When AsHg$_{3}$P$_{3}$Sb$_{2}$ (space group #8) is calculated with optB88-vdW, the electronic density of states near the Fermi level (within about 0.4 eV) is 0.100 states/eV per atom.
When B$_{5}$P$_{3}$Sb$_{2}$ (space group #160) is calculated with PBEsol0, the calculated smallest direct gap is 2.630 eV.
When As$_{2}$LuO$_{8}$Sc (space group #82) is calculated with optB88-vdW, the calculated band gap is 3.4 eV.
We ran rVV10 on F$_{6}$InSbV (space group #143) ((0001) biaxial strain, ε = -1%) and found that its net magnetic moment μ is 0.3 μ_B/atom.
When TiW4 (space group R-3m) (on the lattice of TiTa4) is calculated with WC, the electronic density of states near the Fermi level (within about 0.2 eV) is 0.591 states/eV per atom.
We ran HSE on Na3Au3H4F2 (space group Cm) and found that its calculated smallest direct gap is 3.122 eV.
We ran HSE on AgCuNi$_{2}$O$_{4}$ (space group #187) and found that its E$_{form}$ is -0.8 eV atom⁻¹.
When CuNiSb$_{2}$Sr$_{2}$ (space group #187) ((0001) biaxial strain, ε = -1.2%) is calculated with HSE, the lowest Γ-point phonon frequency excluding acoustic modes (imaginary reported as negative) is 61.97 cm⁻¹.
We ran PET-OMat-S (machine-learned potential) on As$_{4}$MgSi$_{2}$Zn (space group #7) and found that its E$_{form}$ is -0.2 eV atom⁻¹.
We ran r²SCAN on ordered Mg$_{0.5}$Zn$_{0.5}$Y (space group #225) and found that its electronic density of states near the Fermi level (within about 0.2 eV) is 0.978 states/eV per atom, its average Fermi velocity is 2.949 10⁵ m/s, its directionally averaged bare plasma frequency is 3.153 eV and its ρ$_{0λ}$ averaged over transport directions is 15.82 10⁻¹⁶ Ω m².
We ran r²SCAN on cubic tungsten trioxide ((111) biaxial strain, ε = +2.4%) and found that its lowest Γ-point phonon frequency excluding acoustic modes (imaginary reported as negative) is -349.6 cm⁻¹.
When CdZnHg2STe3 (space group Amm2) is calculated with evGW0@r²SCAN, the calculated band gap is 0.6 eV.
When Ag$_{4}$In$_{3}$Sn (space group #187) is calculated with r²SCAN, the E$_{form}$ is 0.1 eV atom⁻¹.
When Ag$_{2}$AuIn (space group #99) is calculated with HSE, the mean atomic volume is 19 Å³/atom.
When 3R-MoS2 (space group R3m) (at 1 GPa) is calculated with DFT-LDA, the calculated smallest direct gap is 1.868 eV.
We ran GGA-PBEsol on AlGaSe$_{3}$ (space group #9) (keeping the GaAlS$_{3}$ lattice) and found that its calculated band gap is 1.1 eV.